DFT results

We ran rev-vdW-DF2 on the Cl-transfer step from adsorbed SiH2Cl to the Cu(111) surface, SiH2Cl* → SiH2* + Cl* and found that its Si-Cl separation at the saddle point for the dissociating bond is 2.76 angstrom, its ν‡ (magnitude of the imaginary frequency, fixed slab) is 81 cm^-1, its q_ads(TS), net Bader charge is -0.28 e and its ZPE(TS) − ZPE(reactant state) is -0.03 eV.
We ran rev-vdW-DF2 on SiHCl2* → SiHCl* + Cl* on the Si-terminated Mo5Si3(110) surface and found that its Si-Cl separation at the saddle point for the dissociating bond is 2.31 angstrom, its ν‡ (magnitude of the imaginary frequency, fixed slab) is 14 cm^-1, its q_ads(TS), net Bader charge is -0.40 e and its ZPE(TS) − ZPE(reactant state) is -0.02 eV.
When the reaction SiCl* → Cl* + Si* on Ni-terminated δ-Ni2Si(100) (axes b < a < c) is calculated with rev-vdW-DF2 (remark: the saddle is mainly another motion than the bond's breaking), the Si-Cl separation at the saddle point for the dissociating bond is 2.28 angstrom, the ν‡ (magnitude of the imaginary frequency, fixed slab) is 20 cm^-1, the q_ads(TS), net Bader charge is -0.04 e and the ZPE(TS) − ZPE(reactant state) is -0.01 eV.
We ran rev-vdW-DF2 on the reaction SiCl2N(CH3)2* → SiClN(CH3)2* + Cl* on Si-terminated CoSi2(111) and found that its Si-Cl separation at the saddle point for the dissociating bond is 2.95 angstrom, its ν‡ (magnitude of the imaginary frequency, fixed slab) is 81 cm^-1, its q_ads(TS), net Bader charge is -0.56 e and its ZPE(TS) − ZPE(reactant state) is -0.04 eV.
We ran rev-vdW-DF2 on SiCl2F* → SiClF* + Cl* on the Si-terminated TaSi2(10-12) surface and found that its Si-Cl separation at the saddle point for the dissociating bond is 2.71 angstrom, its ν‡ (magnitude of the imaginary frequency, fixed slab) is 63 cm^-1, its q_ads(TS), net Bader charge is -0.81 e and its ZPE(TS) − ZPE(reactant state) is -0.02 eV.
When the reaction cyclo[CH(SiCl2)CHCHCHCH]* → cyclo[CH(SiCl)CHCHCHCH]* + Cl* on Si-terminated NbSi2(10-12) is calculated with rev-vdW-DF2, the Si-Cl separation at the saddle point for the dissociating bond is 2.71 angstrom, the ν‡ (magnitude of the imaginary frequency, fixed slab) is 129 cm^-1, the q_ads(TS), net Bader charge is -1.82 e and the ZPE(TS) − ZPE(reactant state) is -0.02 eV.
When the elementary step *SiClN(C(CH3)(NCH3))(CH3) → *SiN(C(CH3)(NCH3))(CH3) + *Cl over NiSi2(111) (Si-terminated) is calculated with rev-vdW-DF2, the Si-Cl separation at the saddle point for the dissociating bond is 2.57 angstrom, the ν‡ (magnitude of the imaginary frequency, fixed slab) is 152 cm^-1, the q_ads(TS), net Bader charge is -0.54 e and the ZPE(TS) − ZPE(reactant state) is 0.00 eV.
We ran rev-vdW-DF2 on the surface reaction SiH3Cl(ad) → SiH3(ad) + Cl(ad) on the Si termination of tetragonal MoSi2(112) in the presence of preadsorbed Si (16.9 atoms per nm²) (1.24 nm² cell) (remark: the layer has a lower arrangement that the search missed; the surface itself rearranges; counts from the reactant's rearranged layer) and found that its Si-Cl separation at the saddle point for the dissociating bond is 2.30 angstrom, its ν‡ (magnitude of the imaginary frequency, fixed slab) is 111 cm^-1, its q_ads(TS), net Bader charge is -0.26 e and its ZPE(TS) − ZPE(reactant state) is -0.03 eV.
We ran rev-vdW-DF2 on SiH3Cl(ads) → SiH3(ads) + Cl(ads) on C54-TiSi2(131) (Si/Ti termination, a < b < c) (remark: it probably has a faster way to split) and found that its Si-Cl separation at the saddle point for the dissociating bond is 3.07 angstrom, its ν‡ (magnitude of the imaginary frequency, fixed slab) is 128 cm^-1, its q_ads(TS), net Bader charge is -0.76 e and its ZPE(TS) − ZPE(reactant state) is -0.01 eV.
When the reaction SiHCl2* → SiHCl* + Cl* on Si-terminated Mo3Si(110) is calculated with rev-vdW-DF2, the Si-Cl separation at the saddle point for the dissociating bond is 2.57 angstrom, the ν‡ (magnitude of the imaginary frequency, fixed slab) is 76 cm^-1, the q_ads(TS), net Bader charge is -0.71 e and the ZPE(TS) − ZPE(reactant state) is -0.02 eV.
We ran rev-vdW-DF2 on dissociation of adsorbed SiClCH2CHCH2 into adsorbed SiCH2CHCH2 and an adsorbed Cl atom on Si-terminated IrSi(011) (axes b < a < c) (remark: the saddle has no imaginary mode on a rigid slab) and found that its Si-Cl separation at the saddle point for the dissociating bond is 2.52 angstrom, its q_ads(TS), net Bader charge is -0.27 e and its ZPE(TS) − ZPE(reactant state) is -0.01 eV.
When the reaction SiHCl* → SiH* + Cl* on W(110) is calculated with rev-vdW-DF2, the Si-Cl separation at the saddle point for the dissociating bond is 2.50 angstrom, the ν‡ (magnitude of the imaginary frequency, fixed slab) is 106 cm^-1, the q_ads(TS), net Bader charge is -0.67 e and the ZPE(TS) − ZPE(reactant state) is -0.01 eV.
When the reaction SiH2Cl* → SiH2* + Cl* on Ir(111) is calculated with rev-vdW-DF2 (remark: further bonds break past the saddle), the Si-Cl separation at the saddle point for the dissociating bond is 2.50 angstrom, the ν‡ (magnitude of the imaginary frequency, fixed slab) is 79 cm^-1, the q_ads(TS), net Bader charge is 0.47 e and the ZPE(TS) − ZPE(reactant state) is -0.02 eV.
When the reaction SiCl2F* → SiClF* + Cl* on Ru/Si-terminated CsCl-type RuSi(110) is calculated with rev-vdW-DF2 (remark: the saddle is mainly another motion than the bond's breaking), the Si-Cl separation at the saddle point for the dissociating bond is 4.46 angstrom, the ν‡ (magnitude of the imaginary frequency, fixed slab) is 19 cm^-1, the q_ads(TS), net Bader charge is -0.23 e and the ZPE(TS) − ZPE(reactant state) is -0.02 eV.
When the Cl-transfer step from adsorbed SiCl3 to the Mo(111) surface, SiCl3* → SiCl2* + Cl* is calculated with rev-vdW-DF2 (remark: further bonds break past the saddle), the Si-Cl separation at the saddle point for the dissociating bond is 3.13 angstrom, the ν‡ (magnitude of the imaginary frequency, fixed slab) is 29 cm^-1, the q_ads(TS), net Bader charge is -0.94 e and the ZPE(TS) − ZPE(reactant state) is -0.02 eV.
When the surface reaction SiCl_ads → Cl_ads + Si_ads on the mixed Co–Si termination of CoSi(100) is calculated with rev-vdW-DF2, the Si-Cl separation at the saddle point for the dissociating bond is 3.07 angstrom, the ν‡ (magnitude of the imaginary frequency, fixed slab) is 44 cm^-1, the q_ads(TS), net Bader charge is -0.27 e and the ZPE(TS) − ZPE(reactant state) is -0.01 eV.